SevenNet-l3i5 (machine-learned potential) run on Pd₇YSi₂ (I4/mmm, no. 139) finished: C44 = 42.81 GPa, ν_VRH = 0.356, longitudinal sound speed in the polycrystalline material = 4.927 km s⁻¹, vt (polycrystal) = 2.328 km s⁻¹, Debye temperature derived from elastic moduli = 305.9 K
MACE-MPA-0 (machine-learned potential) run on KLuO2 (P63/mmc) finished: C44 = 31.56 GPa, ν_VRH = 0.253, longitudinal sound speed in the polycrystalline material = 4.844 km s⁻¹, vt (polycrystal) = 2.784 km s⁻¹, Debye temperature derived from elastic moduli = 369.1 K
PET-OMat-S (machine-learned potential) run on CaCoSb2 (P4/nmm) finished: C44 = 5.26 GPa, ν_VRH = 0.349
DFT-PBEsol run on AgCs₂F₅ (P4/mmm, no. 123) finished: C44 = 8.01 GPa, ν_VRH = 0.313
PET-OMAD-S (machine-learned potential) run on Sn₂Sc₆Si (P6̄2m, no. 189) finished: C44 = 55.71 GPa, ν_VRH = 0.285, longitudinal sound speed in the polycrystalline material = 5.182 km s⁻¹, vt (polycrystal) = 2.843 km s⁻¹, Debye temperature derived from elastic moduli = 338.1 K
vdW-DF-cx run on TaCuAg₂Te₄ (P4̄2m, no. 111) finished: C44 = 10.30 GPa, ν_VRH = 0.322, longitudinal sound speed in the polycrystalline material = 2.569 km s⁻¹, vt (polycrystal) = 1.316 km s⁻¹, Debye temperature derived from elastic moduli = 142.9 K
SevenNet-0 (machine-learned potential) run on NiRu₂Sc₃ (P4/mmm, no. 123) finished: C44 = 24.85 GPa, ν_VRH = 0.393, longitudinal sound speed in the polycrystalline material = 4.838 km s⁻¹, vt (polycrystal) = 2.033 km s⁻¹, Debye temperature derived from elastic moduli = 269.2 K
PET-OMat-S (machine-learned potential) run on NbNi (P4/mmm) finished: C44 = 100.5 GPa, ν_VRH = 0.366, longitudinal sound speed in the polycrystalline material = 5.320 km s⁻¹, vt (polycrystal) = 2.444 km s⁻¹, Debye temperature derived from elastic moduli = 337.2 K
DFT-r2SCAN run on LiNbO3-type SnZnO₃ (R3c, no. 161) finished: C44 = 78.53 GPa, ν_VRH = 0.311, longitudinal sound speed in the polycrystalline material = 6.692 km s⁻¹, vt (polycrystal) = 3.505 km s⁻¹, Debye temperature derived from elastic moduli = 521.1 K
PET-OMat-S (machine-learned potential) run on WRhPt (I4mm) finished: C44 = 128.8 GPa, ν_VRH = 0.288, longitudinal sound speed in the polycrystalline material = 4.814 km s⁻¹, vt (polycrystal) = 2.628 km s⁻¹, Debye temperature derived from elastic moduli = 352.3 K
DFT-r2SCAN run on BiCaO₃ (R3̄, no. 148) finished: C44 = 56.88 GPa, ν_VRH = 0.291, longitudinal sound speed in the polycrystalline material = 5.390 km s⁻¹, vt (polycrystal) = 2.925 km s⁻¹, Debye temperature derived from elastic moduli = 393.1 K
PET-MAD-S 1.6 (machine-learned potential) run on Au₂ScYGe₂ (P3m1, no. 156) finished: C44 = 54.43 GPa, ν_VRH = 0.306, longitudinal sound speed in the polycrystalline material = 4.089 km s⁻¹, vt (polycrystal) = 2.162 km s⁻¹, Debye temperature derived from elastic moduli = 266.1 K
DFT-PBEsol run on VCrRbCl₆ (P312, no. 149) finished: C44 = 7.33 GPa, largest atomic spin magnetic moment = 3.029 μB, ν_VRH = 0.303, longitudinal sound speed in the polycrystalline material = 3.582 km s⁻¹, vt (polycrystal) = 1.903 km s⁻¹, Debye temperature derived from elastic moduli = 210.5 K
SG4 run on FeMgCs₂H₆ (P3̄m1, no. 164) finished: C44 = 6.97 GPa, maximum zone-centre phonon frequency ω_max of the modelled cell = 1617 cm^-1, ν_VRH = 0.248, longitudinal sound speed in the polycrystalline material = 3.223 km s⁻¹, vt (polycrystal) = 1.866 km s⁻¹, Debye temperature derived from elastic moduli = 245.0 K
PET-OMat-S (machine-learned potential) run on CrAuTe₂ (R3̄m, no. 166) finished: C44 = 7.75 GPa, ν_VRH = 0.350, longitudinal sound speed in the polycrystalline material = 3.110 km s⁻¹, vt (polycrystal) = 1.495 km s⁻¹, Debye temperature derived from elastic moduli = 163.4 K
PET-MAD-S 1.6 (machine-learned potential) run on Sc₅SiSe₄ (I4/m, no. 87) finished: C44 = 41.93 GPa, ν_VRH = 0.228, longitudinal sound speed in the polycrystalline material = 5.705 km s⁻¹, vt (polycrystal) = 3.386 km s⁻¹, Debye temperature derived from elastic moduli = 407.8 K